First-principles data

Compound	Space group	System	Method	Remark	Result
ordered Hf₀.₅Zr₀.₅O₂	Pc	O-Ta pair (Oᵢ–Ta_Hf), polar orthorhombic phase, Hf and Zr in alternate (001) planes, charge +1, on the O site with 2 Zr at 2.04 to 2.16 Å and 1 Hf at 2.13 Å, atom: Ta with 7 O at 1.94 to 2.18 Å, part of the defect	r²SCAN ΔSCF	such values missed their lab check, which had only other elements; the frozen core may make Ta's shifts 10 to 20% too large	core-level Ta 4f binding-energy shift (relative to Ta on Hf's site at charge +1) -0.10 eV; initial-state part of the Ta 4f shift (relative to Ta on Hf's site at charge +1) -0.09 eV; final-state (screening) part of the Ta 4f shift (relative to Ta on Hf's site at charge +1) -0.01 eV
Mg-doped polar orthorhombic Hf₀.₂₅Zr₀.₇₅O₂ (Pca2₁) with Mg on 6.25% of cation sites and charge-compensating vacancies on 3.12% of O sites	-	stress-free, one quasi-random Zr23Hf7Mg2O62 cell, uniform polarization reversal with oxygen crossing the cation planes, through Pbcm	DFT (PBEsol)	the same calculation in r2SCAN+rVV10 missed its lab check; real films switch at far lower fields	intrinsic coercive field from the path's steepest slope (forward) 18.9 MV/cm; intrinsic coercive field from the path's steepest slope (backward) 14.0 MV/cm